{"compound": "MgNiGaO₄", "space_group": "Imma", "system": "+1% biaxial strain in the (100) plane", "method": "mTASK", "magnetic moment per atom [μB per atom]": 0.14}
{"compound": "TiSnO₄", "space_group": "I4̄m2", "method": "DFT-PBEsol", "elastic stiffness constant C33 [GPa]": 218.5, "elastic stiffness constant C44 [GPa]": 30.96, "Poisson's ratio (Voigt–Reuss–Hill average)": 0.379, "polycrystalline P-wave velocity [km s⁻¹]": 6.917, "polycrystalline transverse sound velocity [km s⁻¹]": 3.050, "elastic Debye temperature θD [K]": 439.9}
{"compound": "U₂Hf", "space_group": "P6/mmm", "method": "DFT-PBEsol", "computed energy band gap [eV]": 0.00}
{"compound": "Ca₂LiGa₃Al₄", "space_group": "P4̄m2", "system": "on the lattice of Ca2CuGa3Al4", "method": "PET-OMat-S (machine-learned potential)", "elastic stiffness constant C44 [GPa]": 37.55, "Poisson's ratio (Voigt–Reuss–Hill average)": 0.245, "polycrystalline P-wave velocity [km s⁻¹]": 5.575, "polycrystalline transverse sound velocity [km s⁻¹]": 3.238, "elastic Debye temperature θD [K]": 396.2}